{"compound": "Ca2SiO3(OH)2", "space_group": "Pbca", "method": "r²SCAN", "computed minimum direct energy gap [eV]": 5.42}
{"compound": "Na4IrO5", "space_group": "I4, no. 79", "method": "HSE06", "computed minimum direct energy gap [eV]": 2.08}
{"compound": "Rb3Ca2Cl2F5", "space_group": "I4/mmm, no. 139", "method": "HSE06", "computed minimum direct energy gap [eV]": 6.94, "computed SOC-corrected band gap [eV]": 6.89}
{"compound": "Na2LiTiCl6", "space_group": "P1, no. 1", "method": "HSE06", "computed minimum direct energy gap [eV]": 2.78}
{"compound": "BaSrCdSbP", "space_group": "Cmc21", "method": "HSE06", "computed minimum direct energy gap [eV]": 1.02, "computed SOC-corrected band gap [eV]": 0.96, "computed SOC-corrected minimum direct gap [eV]": 0.96}
{"compound": "C10H10N4O", "space_group": "P-1, no. 2", "method": "r2SCAN+rVV10", "computed minimum direct energy gap [eV]": 3.06}
{"compound": "BiPaSi2O8", "space_group": "I-4m2", "method": "r²SCAN", "computed minimum direct energy gap [eV]": 2.50, "computed SOC-corrected band gap [eV]": 2.19}
{"compound": "alpha-NaFeO2-type SrHfN2", "method": "GW (G₀W₀@r2SCAN)", "computed minimum direct energy gap [eV]": 1.79, "QP renormalization factor Z_VBM": 0.75, "Z_CBM": 0.80, "computed SOC-corrected band gap [eV]": 1.14, "computed SOC-corrected minimum direct gap [eV]": 1.73}
{"compound": "K3TbDy2O6", "space_group": "C2/m", "method": "HSE06", "remark": "4f levels left out", "computed minimum direct energy gap [eV]": 5.64}
{"compound": "C17H11N3O3", "space_group": "P21, no. 4", "method": "HSE06", "computed minimum direct energy gap [eV]": 2.73, "computed SOC-corrected band gap [eV]": 2.69}
{"compound": "C14H10N4S2", "space_group": "P21/c, no. 14", "method": "HSE06", "computed minimum direct energy gap [eV]": 2.89, "computed SOC-corrected band gap [eV]": 2.86}
{"compound": "Na2CuMnCl6", "space_group": "P1, no. 1", "method": "HSE06", "computed minimum direct energy gap [eV]": 2.31}
{"compound": "Ba(BF4)(PF6)", "space_group": "P-62m", "method": "HSE06", "computed minimum direct energy gap [eV]": 10.01, "computed SOC-corrected band gap [eV]": 10.00}
{"compound": "TiCrFeGa", "space_group": "F-43m, no. 216", "method": "r²SCAN", "computed minimum direct energy gap [eV]": 0.66}
{"compound": "Rb2CaPbF6", "space_group": "Fm-3m, no. 225", "method": "HSE06", "computed minimum direct energy gap [eV]": 6.32, "computed SOC-corrected band gap [eV]": 5.77, "computed SOC-corrected minimum direct gap [eV]": 5.77}
{"compound": "graftonite Fe3(PO4)2", "space_group": "P21/c", "method": "HSE06", "computed minimum direct energy gap [eV]": 3.82}